Computed values

| Formula | System | Method | Remark | Thermodynamic threshold energy at 0 K [eV] |
|---|---|---|---|---|
| ionizing electron–MoCl2(NH2) collision producing MoCl2 + NH2⁺ + 2e in the gas phase | - | r2SCAN-D4//ωB97X-D3(BJ) | not checked against measurements | 14.66 |
| electron-impact dissociative attachment of MoHF5 gas forming MoF5 and H⁻ | - | r2SCAN-D4//ωB97X-D3(BJ) | not checked against measurements | 0.71 |
| dissociative electron attachment to gas-phase CoCl2(NH2) producing CoCl2⁻ and NH2 | - | CCSD(T)//ωB97X-D3(BJ) | not checked against measurements | -1.05 |
| reaction SO2H2(g) + e⁻ → S(O)H2⁺(g) + O⁻(g) + e⁻ | - | CCSD(T)//ωB97X-D3(BJ) | not checked against measurements | 13.02 |
| gas-phase ion-pair formation e⁻ + GeH3(NEtMe) → GeH3⁻ + NEtMe⁺ (rearranged) + e⁻ | - | CCSD(T)//ωB97X-D3(BJ) | not checked against measurements | 6.67 |
| dissociative electron capture by gaseous HCOF to give HCO⁻ and atomic fluorine | - | CCSD(T)//ωB97X-D3(BJ) | not checked against measurements | 4.80 |
| the gas-phase ion-pair formation e⁻ + Rh(EtCp)(C2H4) → Rh(EtCp)⁻ + C2H4⁺ + e⁻ | - | r2SCAN-D4//ωB97X-D3(BJ) | not checked against measurements | 11.54 |
| electron-attachment-induced dissociation of gaseous CdS into S⁻ and a neutral cadmium atom | - | r2SCAN-D4//ωB97X-D3(BJ) | not checked against measurements | -0.96 |
| gas-phase dissociative electron attachment e⁻ + PH2(NEtMe) → PH2⁻ + NEtMe | - | CCSD(T)//ωB97X-D3(BJ) | not checked against measurements | 1.56 |
| the gas-phase dissociative ionization e⁻ + MeNHNH2 → CH3NHNH⁺ + H + 2 e⁻ | parent molecule: methylhydrazine | B2GP-PLYP-D3(BJ)//ωB97X-D3(BJ) | this method's mean absolute error is over its lab check's limit | 10.31 |
| gas-phase electron-impact dissociative ionization e + MnO(OH)2 → MnO(OH)⁺ + OH + 2e | - | PBE0-D3(BJ)//ωB97X-D3(BJ) | not checked against measurements | 12.54 |
| gas-phase ion-pair formation e⁻ + SnH(OMe)2 → Sn(OMe)2⁺ (rearranged) + H⁻ + e⁻ | - | CCSD(T)//ωB97X-D3(BJ) | not checked against measurements | 8.58 |
| gas-phase dissociative electron attachment e⁻ + GaH3(NMe3) → GaH2(NMe3)⁻ + H | - | CCSD(T)//ωB97X-D3(BJ) | not checked against measurements | 3.11 |
| gas-phase ion-pair formation e⁻ + AsPhCl2 → AsCl2⁻ + Ph⁺ + e⁻ | - | PBE0-D3(BJ)//ωB97X-D3(BJ) | not checked against measurements; a ground state's spin is unsure | 9.61 |
| gas-phase dissociative ionization e⁻ + MoCl4(PMe3) → MoCl3(PMe3)⁺ + Cl + 2 e⁻ | - | ωB97M-V//ωB97X-D3(BJ) | not checked against measurements | 9.95 |
| the gas-phase dissociative ionization e⁻ + GaO2 → GaO + O⁺ + 2 e⁻ | - | ωB97M-V//ωB97X-D3(BJ) | not checked against measurements | 16.73 |